[HSE06 on r²SCAN geometries] underdense amorphous InGaZnO₄ of density 5.53 g/cm³, In atom (neighbours O at 2.07, 2.10, 2.27, 2.39 and 2.44 Å; nearest metal Zn at 3.14 Å; 2.1 Å from the defect) with the most spin in its sphere at an O vacancy with one H 2.1 Å away (charge 0; as H on metal; the missing O was bonded to 2 In and 1 Zn; the metals nearest to the vacant site are In at 2.1 Å, In at 2.1 Å, Zn at 2.4 Å, Zn at 3.6 Å and Zn at 3.6 Å) (remark: not checked against measurements; a learned potential made the glass; the structure isn't a minimum in HSE06; it may ionize in a larger cell; this method's Ga and In couplings were 30 to 70% too small in two measured radicals; the isotropic part lacks core polarization; this form is never the stable one in HSE06): Fermi contact term for ¹¹⁵In = 3503 MHz, principal ¹¹⁵In hyperfine coupling constant of least magnitude = 3436 MHz, ¹¹⁵In hyperfine coupling tensor principal component (intermediate in magnitude) = 3441 MHz, principal ¹¹⁵In hyperfine coupling constant of greatest magnitude = 3633 MHz
[HSE06 on r²SCAN geometries] amorphous multicomponent oxide with In, Ga and Zn cations in a mole ratio of 10:1:1, In atom (neighbours O at 2.11, 2.15, 2.18, 2.19, 2.20 and 2.30 Å; nearest metal In at 3.16 Å; 5.14 Å from the defect) at an O vacancy holding one H (charge 0; as H on metal; the missing O was bonded to 2 In and 1 Ga; nearest metals In at 2.1 Å, Ga at 2.2 Å, In at 2.4 Å, Zn at 3.8 Å and In at 3.9 Å) (remark: not checked against measurements; a learned potential made the glass; it may ionize in a larger cell; this method's Ga and In couplings were 30 to 70% too small in two measured radicals; the isotropic part lacks core polarization; this form is never the stable one in HSE06): Fermi contact term for ¹¹⁵In = 57.6 MHz, principal ¹¹⁵In hyperfine coupling constant of least magnitude = 56.2 MHz, ¹¹⁵In hyperfine coupling tensor principal component (intermediate in magnitude) = 56.8 MHz, principal ¹¹⁵In hyperfine coupling constant of greatest magnitude = 59.7 MHz